Simulation summary

Formula	System	Method	Remark	Gibbs energy of reaction at 25 °C [kJ/mol]
conversion of CH<sub>3</sub>C(O)OOH and Ge(SiH<sub>3</sub>)<sub>2</sub>(OSiH<sub>3</sub>)<sub>2</sub> to CH<sub>3</sub>COOH and Ge(SiH<sub>3</sub>)(OSiH<sub>3</sub>)<sub>3</sub> in an aqueous medium	un-ionized molecules at 1 M in pure water, without explicit solvation	r2SCAN-D4/SMD//B3LYP-D4	checked against only a few measurements	-441.3